Simulation summary

Within HSE06, K2Ga2As3 in P21/c (+2.25% uniaxial strain along [100]) is found to have a distance from K to its farthest first-shell neighbor of 3.761 Å and a strain averaged over the two transverse directions of -0.412 %.
Within HSE06, orthorhombic As2K2Sn in Ibam (+0.8% uniaxial strain along [010]) is found to have a distance from K to its farthest first-shell neighbor of 4.162 Å and a strain averaged over the two transverse directions of -0.263 %.
Within HSE06, monoclinic potassium tetratitanate in C2/m (-2.4% uniaxial strain along [010]) is found to have a distance from K to its farthest first-shell neighbor of 3.531 Å and a strain averaged over the two transverse directions of 0.830 %.
Within HSE06, orthorhombic CdGeK2 in Cmcm (at 2 GPa) is found to have a distance from K to its farthest first-shell neighbor of 4.304 Å and a volumetric strain of -9.333 %.